formula & case & functional & remark & core-level Ge 3d5/2 binding energy (from the vacuum level of the adsorbate-free surface, calibrated to one measured line) [eV] & core-level Ge 3d5/2 binding-energy shift (relative to the substrate's own line) [eV] \\
\hline
2×1-reconstructed Ge(100) slab with both atoms of every dimer singly H-terminated & surface Ge atom (bonded to 3 Ge, and to Ta of the adsorbate; 0.3 Å above the adsorbate-free surface's top heavy atom) beside the adsorbed product of the step Ge-H* + Ta(NMe2)5 → Ge-Ta(NMe2)4* + HNMe2, coverage 0.78 per nm² & PBEsol ΔSCF on r2SCAN+rVV10 geometries & its lab check passed, but had no case like this; a 3p hole stands in for the 3d one; the product may have lower forms & 33.31 & -0.39 \\